DFT results

a free-standing (101) film of 5 cation layers cut from tetragonal (P42/nmc) Hf0.5Zr0.5O2, indexed on a 3.6 × 3.6 × 5.2 Å cell, Hf and Zr in alternate planes, at -1.5% biaxial strain, bare by r²SCAN+rVV10 (remark: not checked against measurements) → separation of cation layers 1 and 2 (layer 1 at the face with positive polarization charge) 2.934 angstrom, separation of cation layers 2 and 3 (layer 1 at the face with positive polarization charge) 2.990 angstrom, separation of cation layers 3 and 4 (layer 1 at the face with positive polarization charge) 2.989 angstrom, separation of cation layers 4 and 5 (layer 1 at the face with positive polarization charge) 2.939 angstrom
free-standing ZrO2 slab (parent phase: monoclinic P21/c, orientation: (-101), cation layers: 8), each surface carrying 1 added HF per 35 Å² by r²SCAN+rVV10 (remark: not checked against measurements) → cation layer 1–2 spacing (surface layer = 1, avg. of both sides) 1.872 angstrom, cation layer 2–3 spacing (surface layer = 1, avg. of both sides) 2.054 angstrom, cation layer 3–4 spacing (surface layer = 1, avg. of both sides) 1.991 angstrom, cation layer 4–5 spacing (surface layer = 1, avg. of both sides) 1.984 angstrom
freestanding HfO2 membrane with (100) faces and 8 cation layers, derived from the tetragonal P42/nmc polymorph, indices referred to a 3.6 × 3.6 × 5.2 Å cell, 1 × (2 N substituting for 3 O) per 37 Å² surface cell on each side by r²SCAN+rVV10 (remark: not checked against measurements; it may have no barrier to the lower form; only metastable) → cation layer 1–2 spacing (surface layer = 1, avg. of both sides) 1.630 angstrom, cation layer 2–3 spacing (surface layer = 1, avg. of both sides) 1.694 angstrom, cation layer 3–4 spacing (surface layer = 1, avg. of both sides) 1.905 angstrom, cation layer 4–5 spacing (surface layer = 1, avg. of both sides) 1.682 angstrom